DFT results

1. Hg2O (#224), on the lattice of Ag2O: r2SCAN mean density of states in a window of roughly ±0.2 eV centred on E_F 0.375 states/eV per atom
2. RuHfSr2O6 (#87): WC mean density of states in a window of roughly ±0.2 eV centred on E_F 0.264 states/eV per atom, spin polarization around the Fermi energy -95.75 %, highest spin magnetic moment among all atomic sites 1.232 Bohr magnetons
3. B2 ZnAu (#221), -2.4% biaxial strain in the (001) plane: PBEsol+SOC mean density of states in a window of roughly ±0.2 eV centred on E_F 0.234 states/eV per atom, ⟨v_F⟩ 14.82 10⁵ m/s
4. NbS2 (#164), +1% biaxial strain in the (0001) plane: PBE+D3(BJ) mean density of states in a window of roughly ±0.2 eV centred on E_F 0.583 states/eV per atom, ⟨v_F⟩ 4.575 10⁵ m/s, elastic strain energy 2.171 meV atom⁻¹, average in-plane normal stress (+ tensile, − compressive) 1.919 GPa
5. In2KCAs (#99): PBE (remark: doubtful) mean density of states in a window of roughly ±0.2 eV centred on E_F 0.186 states/eV per atom
6. Ga3Y (#221), on the lattice of ScGa3: LDA mean density of states in a window of roughly ±0.2 eV centred on E_F 0.378 states/eV per atom
7. BaNb3O6 (R3m): PBEsol mean density of states in a window of roughly ±0.2 eV centred on E_F 0.347 states/eV per atom
8. hexagonal Cr2N, +1.5% biaxial strain in the (0001) plane, other dimensions held: LDA mean density of states in a window of roughly ±0.2 eV centred on E_F 1.026 states/eV per atom
9. SiC (I-4m2): GFN1-xTB (tight binding) mean density of states in a window of roughly ±0.2 eV centred on E_F 0.328 states/eV per atom
10. PtSTe (#156), at 0.5 GPa: vdW-DF-cx mean density of states in a window of roughly ±0.2 eV centred on E_F 0.286 states/eV per atom, ⟨v_F⟩ 4.853 10⁵ m/s
11. ordered Ag2Sb0.5As0.5 (#99): PBEsol mean density of states in a window of roughly ±0.2 eV centred on E_F 0.422 states/eV per atom
12. hcp Cu: LDA mean density of states in a window of roughly ±0.2 eV centred on E_F 0.315 states/eV per atom, ⟨v_F⟩ 9.799 10⁵ m/s
13. Sn4Si3C (P3m1): optB88-vdW mean density of states in a window of roughly ±0.2 eV centred on E_F 0.273 states/eV per atom
14. Cu2NiCoTi4 (#99), +3.6% biaxial strain in the (110) plane: PBE mean density of states in a window of roughly ±0.2 eV centred on E_F 0.892 states/eV per atom, spin polarization around the Fermi energy -18.73 %, highest spin magnetic moment among all atomic sites 1.103 Bohr magnetons, elastic strain energy 24.36 meV atom⁻¹, average in-plane normal stress (+ tensile, − compressive) 7.363 GPa
15. PdCo2 (#123): PBEsol mean density of states in a window of roughly ±0.2 eV centred on E_F 1.711 states/eV per atom, ⟨v_F⟩ 2.339 10⁵ m/s, spin polarization around the Fermi energy -83.91 %, highest spin magnetic moment among all atomic sites 1.963 Bohr magnetons
16. ordered PtPdGe0.5Si1.5 (#6), +4.5% shear strain between [100] and [010]: r2SCAN mean density of states in a window of roughly ±0.2 eV centred on E_F 0.244 states/eV per atom, elastic strain energy 6.865 meV atom⁻¹, tangential stress 3.185 GPa